Calculated properties

- BaAuCu (space group P-6m2): DFT-LDA (remark: doubtful) DOS within ~0.4 eV of E_F 0.390 states/eV per atom
- TaMo3Se6Te2 (space group Cm), neutral missing Te atom (next to 1 Mo and 2 Ta), periodic cell with 24 atoms: rVV10 (remark: doubtful: the average over energy may be far from the value at the Fermi level itself, and can even change the other way) DOS within ~0.4 eV of E_F 0.228 states/eV per atom
- FeCoPt (100) surface (space group I4mm), film 6.7 angstroms in thickness: HSE12s work function 4.0 eV
- Zr3RhCo2Ga3 (space group P-62m), (10-10) surface, 6.0 Å film: DFT (PBEsol) surface energy γ 2.3 J m⁻²